crystal	space group	case	theory	remark	result
polar orthorhombic (Pca21) Hf0.5Zr0.5O2 with Mg on 3.12% of the cation sites and compensating vacancies on 1.56% of the O sites	-	(111) film at -2% biaxial strain, one quasi-random Zr16Hf15MgO63 cell, uniform polarization reversal through the tetragonal structure	DFT (LDA)	not checked against measurements; the tetragonal structure is distorted	switching barrier 37.6 meV per formula unit; energy of the reversed state relative to the start, with the dopants left in place 13.2 meV per formula unit; spontaneous polarization (half the charge switched along c) 54.8 μC/cm²
gaseous TaH2	-	name: tantalum dihydride	ωB97M-V//ωB97X-D3(BJ)	a ground state's spin is unsure; not a one-electron transition, so may not be a spectrum's first strong band	change in the anion's energy on relaxing from the neutral's geometry -0.02 eV
elemental silicon-I	-	Zn_{Si} defect, charge state -2, free-carrier scattering neglected, defect concentration 1 × 10²⁰ cm⁻³	r2SCAN + T-matrix and Boltzmann transport	this method missed its lab check on dopants that give free carriers	mean phonon-defect scattering rate (1 THz) 0.099 ns⁻¹; mean phonon-defect scattering rate (1.5 THz) 0.65 ns⁻¹; mean phonon-defect scattering rate (2 THz) 3.5 ns⁻¹; mean phonon-defect scattering rate (3 THz) 240 ns⁻¹; mean phonon-defect scattering rate (4 THz) 120 ns⁻¹; mean phonon-defect scattering rate (6 THz) 89 ns⁻¹
α-cristobalite SiO2(101) with 4.9 single silanols per nm²	-	ordered monolayer of the silanetriol C11H24O3Si (O-H* + R-Si(OH)3 → O-Si(OH)2R* + H2O, R = undec-10-enyl), 4.9 molecules per nm², 2 per cell	BEEF-vdW on rev-vdW-DF2 geometries	this kind of calculation missed its lab check; such changes were mostly too negative; the silanes aren't cross-linked	change in work function on coating (the step in the vacuum level, with no band bending) 0.25 eV
adsorbed OH on clean Pnma NiSi(010), with b the shortest cell edge	-	molecular adsorption, coverage 0.89 nm⁻²	rev-vdW-DF2	not checked against measurements; may include a relaxation of the slab itself; the thin slab distorts; the surface is metastable, as it has a lower form	adsorption energy (negative if bound) -4.39 eV
gaseous IrI	-	name: iridium monoiodide	PBE0-D3(BJ)//ωB97X-D3(BJ)	not checked against measurements	vertical ionization energy 8.44 eV
gas-phase reaction Ti(nPr)(OMe)3 → Ti(OMe)3 + nPr	-	-	a collision-limit estimate on r2SCAN-D4//PBE0-D3(BJ)	not checked against measurements	log10 of an upper bound on the high-pressure rate constant in s⁻¹ (200 °C) -3.1; log10 of an upper bound on the high-pressure rate constant in s⁻¹ (300 °C) 1.2; log10 of an upper bound on the high-pressure rate constant in s⁻¹ (400 °C) 4.3
In2O3 in the amorphous phase	-	O atom (bonded to 4 In; 2.78 Å from the defect) at interstitial H (charge -1; as H on metal; nearest metals In at 1.8 Å, In at 2.2 Å, In at 2.8 Å, In at 3.4 Å and In at 3.5 Å)	DFT (r2SCAN)	not checked against measurements; a learned potential made the glass; usually not the lowest form at this charge; without the cell's charged background, about 0.2 eV higher per unit of positive charge; with the core hole its sign may differ	initial-state O 1s binding-energy shift (relative to its element's mean in the defect-free film) -0.15 eV; initial-state O 1s binding-energy shift (relative to the same atom without the defect) -0.01 eV
amorphous oxide of Ga and Zn in the atomic ratio 1:5	-	O atom (bonded to 4 Zn; 3.87 Å from the defect) at an O vacancy holding two H (charge +2; as one H on metal and a hydroxyl; the missing O was bonded to 2 Ga and 1 Zn; nearest metals Ga at 1.4 Å, Zn at 1.9 Å, Ga at 2.3 Å, Zn at 3.6 Å and Zn at 3.6 Å)	DFT (r2SCAN)	not checked against measurements; a learned potential made the glass; includes a lasting rearrangement of the glass; without the cell's charged background, about 0.2 eV higher per unit of positive charge; with the core hole its sign may differ	initial-state O 1s binding-energy shift (relative to its element's mean in the defect-free film) -0.41 eV; initial-state O 1s binding-energy shift (relative to the same atom without the defect) -0.06 eV
Ar–Rb pair (neutral atoms, isolated)	-	most stable electronic state found within the spin-unrestricted approach	scalar-relativistic r2SCAN	-	net number of unpaired spins (2 Å apart) 1; net number of unpaired spins (2.2 Å apart) 1; net number of unpaired spins (2.4 Å apart) 1; net number of unpaired spins (2.6 Å apart) 1; net number of unpaired spins (2.8 Å apart) 1; net number of unpaired spins (3 Å apart) 1
hexagonal Ru (elemental ruthenium)	P63/mmc	Mg_Ru at the (0001) I1 stacking fault	DFT (r2SCAN)	not checked against measurements; the reference site may not be converged	segregation energy (on the site nearest the fault plane, negative if bound) -0.353 eV
Y2Si2O7 glass	-	reaction Si-O + H2O → Si-OH + H-O of one molecule with one Si-O bond, at one 1.66 Å bond picked as typical, with the attacked Si bonded to 4 O, and the leaving O to 1 Si and 2 Y at angles of 99° and 126° to the bond, with the molecule beside it, before it reacts	r2SCAN+rVV10	a learned potential made the glass; other bonds change too	Bader charge of the attacked Si 3.21 e; Bader charge of the leaving O -1.54 e; Bader charge of the molecule's O -1.37 e; Bader charge of the transferred H 0.63 e
gaseous CI	-	name: iodomethylidyne radical	ωB97M-V//ωB97X-D3(BJ)	-	adiabatic ionization energy 8.55 eV
Si-doped Σ5 (210)[001] symmetric tilt grain boundary in fcc Rh	-	dopant on Rh site, 1.24 dopant atoms/nm²	PBEsol + Landauer transport	the same calculation in r2SCAN missed its lab check on pure metals' clean boundaries; may not be converged	specific resistance added to the clean boundary's 0.083 fΩ m²; specific resistance 0.400 fΩ m²; mean electron reflection probability 48.4 %; Landauer conductance per area 1.209 ×10¹⁵ S/m²
gas-phase dissociation Hf(NEtMe) → Hf + NEtMe	-	-	PBE0-D3(BJ)//ωB97X-D3(BJ)	not checked against measurements; an atom's spin-orbit lowering may be too small	bond dissociation energy at 0 K 3.84 eV
Ir	Fm-3m	free-standing 0.41 nm thick (110) film, 3 atomic layers, 300 K, current along [001]	PBEsol + non-self-consistent spin-orbit coupling on rescaled r2SCAN geometries	not checked against measurements	ballistic conductance per width 5.77 G₀/nm; ballistic conductance per cross-sectional area 1.10 ×10¹⁵ S/m²; ratio to the bulk's ballistic conductance per area 0.564; ratio to the bulk's conductivity (at the same constant relaxation time) 0.284
germanium dangling bond back-bonded to three germanium atoms near the interface of GeO2 with Ge(001)	-	0.8 Å from interface 1 on the Ge side	TASK	one site in one model; the same calculation in HSE06 failed its lab check on Si and SiC	effective correlation energy U (charge 0) 0.58 eV
NH2/NH-terminated β-Si3N4(0001) (6.0 NH2/nm², 6.0 NH/nm²)	-	etch step (*N)2(*NH)SiBr + HF(g) → (*N)2SiBrF···*NH2 (HF adding across the Si-N back bond (to *NH)), 1.50 nm² slab model	rev-vdW-DF2//r2SCAN+rVV10	r2SCAN+rVV10 missed its lab check on barriers; a higher saddle may lie on the way; other bonds change too; the product isn't quite the equation's	reverse barrier 1.51 eV
free-standing α-Al2O3 in the corundum structure (R-3c, (10-10) slab, thickness = 9 cation layers)	-	indexed with a = 4.8 Å, b = 4.8 Å, c = 13.0 Å, no adsorbates	r2SCAN+rVV10	not checked against measurements	surface energy (mean of both faces) 2.66 J/m²; energy relative to the bulk α (corundum, R-3c) phase 568.1 meV per cation; magnitude of the difference between its faces' vacuum levels 0.00 eV
Be–S pair (neutral atoms, isolated)	-	ΔE = E_pair − ΣE_atom, lowest electronic state identified	scalar-relativistic LDA	not checked against measurements	interaction energy (1.3 Å apart) 0.677 eV; interaction energy (1.4 Å apart) -1.897 eV; interaction energy (1.5 Å apart) -3.397 eV
amorphous oxide with a metal composition of In:Ga:Zn = 1:1:4	-	O atom (bonded to 4 Zn; 2.95 Å from the defect) at an O vacancy holding one H (charge +1; as H on metal; the missing O was bonded to 1 Ga and 3 Zn; nearest metals Ga at 1.7 Å, Zn at 1.9 Å, Zn at 2.5 Å, Zn at 2.6 Å and Zn at 3.2 Å)	LAK on r2SCAN geometries	such values missed their lab check; a learned potential made the glass; includes a lasting rearrangement of the glass	quadrupole coupling C_Q of ¹⁷O -2.31 MHz
reaction MoCp(CO)2(NO)(g) + 2 HCHO(g) → Mo(s) + CO2(g) + 2 C2H2(g) + HCN(g) + 3 CO(g) + 2 H2(g)	-	-	RPBE//rev-vdW-DF2	this method missed its lab check, putting depositions too far uphill	electronic reaction energy 5.22 eV; reaction free energy with each gas at 1 bar (200 °C) 0.46 eV; reaction free energy with each gas at 1 bar (300 °C) -0.40 eV; reaction free energy with each gas at 1 bar (400 °C) -1.26 eV
wurtzite AlN with Zn on 8.33% of the cation sites and Ti on 8.33% of the cation sites	-	stress-free, one quasi-random Al40Zn4Ti4N48 cell, single domain	DFT (r2SCAN)	the same calculation in r2SCAN+rVV10 missed its lab check	piezoelectric constant d33 6.8 pm/V; piezoelectric constant d31 -2.6 pm/V; piezoelectric constant d15 -2.3 pm/V; piezoelectric constant d33,f of a clamped film (along c) 5.05 pm/V
SrZrO3 perovskite	-	P-1 phase, (110) film, biaxial strain of 0%, a ≤ b in pseudocubic notation	DFT (LDA)	the same calculation in PBEsol on the r2SCAN+rVV10 structure missed its lab check	optical permittivity along a 4.64; optical permittivity along b 4.67; optical permittivity along c 4.67